DFT results

Crystal  Space group  System  Functional  Remark  Result
ordered SnS0.4Se1.6  C2/m, no. 12  2D sheet, 2L  HSE06+D3  -  ionisation energy 6.6 eV
BaMgAg  I4/mmm  (100) surface, 4.7 Å film  DFT-HSE06  -  workfunction 2.5 eV
Mg2Ge3O8  P63mc  Zn substituting for Mg (4-fold site), 1 in 4  B1WC  -  calculated largest spacing between adjacent energy levels near the Fermi level 4.346 eV; calculated occupied-unoccupied gap 4.346 eV
manganese gold oxide MnAuO3  P2_1/m, no. 11  -  DFT-HSE06  not the ground state; doubtful: it includes the strain energy of another functional's geometry  ΔH_f -0.9 eV/atom
Ta3Mn3Co3AlGa2  Imm2, no. 44  -  r2SCAN+rVV10  doubtful: the gap is so narrow that the bands may be inverted  effective mass of electrons 1.27 m0
Mg2ScZn  F-43m  neutral Sc vacancy, 32-atom cell, from the pure elements  DFT-r2SCAN  doubtful  energy of formation -0.3 eV
intermetallic Cr2Mn3Al  P4/mmm, no. 123  -  DFT-r2SCAN  -  average DOS within approximately ±0.4 eV of the Fermi level 0.642 states/eV per atom
YPd2Si  P63/mmc  neutral Pd interstitial, 32-atom cell, from the pure elements  DFT (LDA)  doubtful: it includes the strain energy of another functional's geometry  energy of formation -0.7 eV
Y2Ge5  Pmmn  (100) surface, 9.7 Å film  DFT-PBEsol  -  average DOS within approximately ±0.2 eV of the Fermi level 0.477 states/eV per atom
hafnium niobium nitride HfNb2N  P4/nmm, no. 129  -  DFT-HSE06  doubtful: it includes the strain energy of another functional's geometry  ΔH_f -0.9 eV/atom
strontium cobalt germanide SrCo4Ge6  I-42m, no. 121  (001) facet, 12.8 Å thick film  SG4  -  workfunction 3.9 eV
intermetallic BaCaSn(001) surface  Pnma, no. 62  4.8 Å thick film  DFT-HSE06  -  calculated E_g 0.7 eV
NbMo4SSe9  -  neutral Mo-on-Se antisite (site 2 of 5) in a sheet, 30-atom cell  DFT-r2SCAN  -  thickness excluding van der Waals radii 3.655 Å; mean radial displacement of the defect's first coordination shell (positive outward) 0.026 Å; largest host-atom relaxation distance 0.270 Å
Pt4Cu5Al  P-1  -  DFT-PBEsol  -  compression modulus 211 GPa
intermetallic Y2AuZn  P4/mmm, no. 123  palladium dopant on a gold site, 1 out of 8  r2SCAN+SOC  -  average DOS within approximately ±0.4 eV of the Fermi level 0.585 states/eV per atom
KTlSe3  Cmc21  (110) surface, 6.0 Å film  TASK  -  ionisation energy 4.3 eV